First-principles data

Calculations on the reaction [C4H9S]* + Hf(NO3)4 → NO3* + [C4H9S]Hf(NO3)3 at a full inhibitor layer of butanethiol (bound by BuSH → C4H9S* + ½ H2; 5.7 per nm²), less one molecule per cell, on bare (0001) face of ruthenium (lateral cell area 1.57 nm², under 10 Pa of gas) with transition-state theory on r²SCAN+rVV10 (remark: not checked against measurements; from a constrained structure, not a true saddle; the adsorbed precursor is ionized, so this holds only at about one per cell; the top may be a constrained point on the way into the layer; with estimated vibrations) yield a log10 of net reaction events per site per second at 150 °C, disregarding competing reactions of -17.7, a log10 of net reaction events per site per second at 250 °C, disregarding competing reactions of -13.3 and a log10 of net reaction events per site per second at 350 °C, disregarding competing reactions of -10.4. With transition-state theory on ωB97M-V//r²SCAN+rVV10, we obtain for the reaction [C6H4N3]* + Ru(tmm)(CO)3 → [C6H4N3]Ru(tmm)(CO)2* + CO (Ru(tmm)(CO)3 = tricarbonyl(trimethylenemethane)ruthenium) at a full inhibitor layer of benzotriazole (bound by benzotriazole + OH* → C6H4N3* + H2O; 2.1 per nm²) on amorphous SiO2 with 4.1 OH per nm² (1.45 nm² cell, gas at 10 Pa) (remark: not checked against measurements; from a constrained structure, not a true saddle; one patch of a glass that a learned potential made; the separated products may be too high; the slab has a lower form; the true top may be higher; with estimated vibrations) a log10 of net reaction events per site per second at 150 °C, disregarding competing reactions of -4.8, a log10 of net reaction events per site per second at 250 °C, disregarding competing reactions of -4.2 and a log10 of net reaction events per site per second at 350 °C, disregarding competing reactions of -3.8. Calculations on the reaction MoCl5 → MoCl4* + Cl* at a full inhibitor layer of methanesulfonic acid (bound by MeSO3H + OH* → CH3SO3* + H2O; 3.6 per nm²), less one molecule per cell, on amorphous Al2O3 with 7.2 OH per nm² (1.11 nm² cell, gas at 10 Pa) with transition-state theory on rev-vdW-DF2//r²SCAN+rVV10 (remark: not checked against measurements; an unconfirmed saddle; one patch of a glass that a learned potential made; the product can fall back, so it assumes a further step that takes 1 s; the slab has a lower form; with estimated vibrations) yield a log10 of net reaction events per site per second at 250 °C, disregarding competing reactions of -3.1, a log10 of net reaction events per site per second at 400 °C, disregarding competing reactions of -5.5 and a log10 of net reaction events per site per second at 550 °C, disregarding competing reactions of -7.0. Calculations on the reaction SiMe2(NMe2)2 → SiC6H18N2(H)* (in which the surface's O-H bond parts, with what it took from the surface in brackets; SiMe2(NMe2)2 = bis(dimethylamino)dimethylsilane) on TiN(111), with a full layer of O in the places of the next N, and H on one O in three (0.93 nm² cell, gas at 10 Pa) with transition-state theory on rev-vdW-DF2//r²SCAN+rVV10 (remark: this method missed its lab check on sticking probabilities; no saddle was found; the product can fall back, so it assumes a further step that takes 1 s) yield a log10 of net reaction events per site per second at 150 °C, disregarding competing reactions of -1.9, a log10 of net reaction events per site per second at 250 °C, disregarding competing reactions of -4.3, a log10 of net reaction events per site per second at 350 °C, disregarding competing reactions of -6.0 and a log10 of net reaction events per site per second at 450 °C, disregarding competing reactions of -7.2.